Computed values

[PET-MAD-S 1.6 (machine-learned potential)] CdZnS2 in P3m1, +1% biaxial strain in the (0001) plane: energy relative to the unstrained cell = 1.452 meV/atom, mean in-plane stress, positive in tension = 1.030 GPa
[PET-OMAD-S+D3(BJ) (machine-learned potential)] ordered MoSe₀.₅Te₁.₅ in #156, -2.25% biaxial strain in the (0001) plane: energy relative to the unstrained cell = 13.04 meV/atom, mean in-plane stress, positive in tension = -4.338 GPa
[PET-OMat-S (machine-learned potential)] MoReS₂Se₂, nanosheet, +1.6% biaxial strain in its plane: energy relative to the unstrained cell = 4.893 meV/atom, mean in-plane stress, positive in tension = 1.554 N/m
[PET-OMat-S (machine-learned potential)] KLaTi₂O₆ in #121, -1.5% biaxial strain in the (001) plane: energy relative to the unstrained cell = 5.266 meV/atom, mean in-plane stress, positive in tension = -4.712 GPa
[DFT-PBEsol] Ag2HgSiO4 in Pc, -0.8% uniaxial strain along [010]: energy relative to the unstrained cell = 0.191 meV/atom, uniaxial stress, positive in tension = -0.451 GPa
[PET-OMAD-S (machine-learned potential)] W₂MoSi₆ in #21, +1.6% uniaxial strain along [100]: energy relative to the unstrained cell = 3.510 meV/atom, uniaxial stress, positive in tension = 5.219 GPa
[DFT-PBEsol] ordered Ge₀.₅Si₂.₅N₄ in #82, -3% uniaxial strain along [110]: energy relative to the unstrained cell = 9.958 meV/atom, uniaxial stress, positive in tension = -10.44 GPa
[MACE-MPA-0 (machine-learned potential)] Na₂TaNbO₆ in #146, +1% biaxial strain in the (0001) plane: energy relative to the unstrained cell = 1.747 meV/atom, mean in-plane stress, positive in tension = 2.211 GPa
[GFN1-xTB (tight binding)] Si₃Ge₂C₃ in #35, +1.5% biaxial strain in the (001) plane: energy relative to the unstrained cell = 4.304 meV/atom, mean in-plane stress, positive in tension = 3.201 GPa
[CHGNet 0.3.0 (machine-learned potential)] Al12As9SbP2 in Pm, -1.2% biaxial strain in the (010) plane: energy relative to the unstrained cell = 1.140 meV/atom, mean in-plane stress, positive in tension = -0.641 GPa
[GFN1-xTB (tight binding)] CuPt-type In₀.₅Ga₀.₅P, +0.75% biaxial strain in the (0001) plane: energy relative to the unstrained cell = 1.114 meV/atom, mean in-plane stress, positive in tension = 0.986 GPa
[DFT-r2SCAN] Ca₂OsH₆ in #225, +1% biaxial strain in the (110) plane: energy relative to the unstrained cell = 0.665 meV/atom, mean in-plane stress, positive in tension = 1.298 GPa
[DFT-PBE] ordered AlSb₀.₅As₀.₅ in #160, -0.8% biaxial strain in the (0001) plane: energy relative to the unstrained cell = 1.370 meV/atom, mean in-plane stress, positive in tension = -1.011 GPa
[PET-OMAD-S (machine-learned potential)] MgCdW₂O₆ in #31, -3.6% biaxial strain in the (010) plane: energy relative to the unstrained cell = 24.37 meV/atom, mean in-plane stress, positive in tension = -10.30 GPa
[PET-OMat-S (machine-learned potential)] Ba₂FeNbO₆ in #123, +2% biaxial strain in the (001) plane, other dimensions held: energy relative to the unstrained cell = 11.84 meV/atom, mean in-plane stress, positive in tension = 6.413 GPa
[DFT-PBEsol] Ba2TiPbO6 in Fm-3m, -2.4% biaxial strain in the (001) plane: energy relative to the unstrained cell = 16.85 meV/atom, mean in-plane stress, positive in tension = -8.119 GPa
[DFT-PBEsol] ordered Hf₀.₆Zr₀.₄O₂ in #139, +1.5% biaxial strain in the (001) plane: energy relative to the unstrained cell = 8.950 meV/atom, mean in-plane stress, positive in tension = 9.171 GPa
[PET-OMAD-S (machine-learned potential)] Mg₅ZnO₆ in #12, +1.2% biaxial strain in the (001) plane: energy relative to the unstrained cell = 2.526 meV/atom, mean in-plane stress, positive in tension = 3.497 GPa
[DFT-PBEsol] Y2O3 in R-3c, +1.5% biaxial strain in the (0001) plane, other dimensions held: energy relative to the unstrained cell = 7.986 meV/atom, mean in-plane stress, positive in tension = 5.714 GPa
[revTPSS] LiFe6Ge3Si in R3m, -3.6% uniaxial strain along [0001] (remark: doubtful: it includes the strain energy of another functional's geometry): energy relative to the unstrained cell = 5.481 meV/atom
[DFT-PBE] ordered TiSi₀.₈₇₅Ge₀.₁₂₅ in #10, -1.2% uniaxial strain along [100] (remark: doubtful): energy relative to the unstrained cell = 0.572 meV/atom
[Tersoff (force field)] GeSi7 in P-43m, -1% uniaxial strain along [111]: energy relative to the unstrained cell = 1.066 meV/atom, uniaxial stress, positive in tension = -1.690 GPa
[PET-MAD-S 1.6 (machine-learned potential)] Nb₃Mo₃PtAl in #25, -1.5% biaxial strain in the (100) plane: energy relative to the unstrained cell = 9.021 meV/atom, mean in-plane stress, positive in tension = -6.069 GPa
[DFT-PBE] Mn3FeP4 in Pm, +1.5% biaxial strain in the (010) plane, other dimensions held (remark: doubtful): energy relative to the unstrained cell = 7.881 meV/atom